First-principles data

According to hybrid DFT (HSE06), rutile SnO2 (remark: doubtful: it includes the strain energy of another functional's geometry) has an E_f of -1.73 eV atom⁻¹. In the lab, it shows a formation enthalpy of -138.8 kcal/mol (rutile).

At the DFT (PBEsol) level, Ag1 In3 P2 Te2 [P-4m2] shows an E_f of -0.20 eV atom⁻¹.

At the MACE-MPA-0 (machine-learned potential) level, Au1 O6 Sb3 [P2/m] shows an E_f of -1.09 eV atom⁻¹.

At the hybrid DFT (HSE06) level, Fe7 Pt1 [Pmmm] shows an E_f of -0.18 eV atom⁻¹.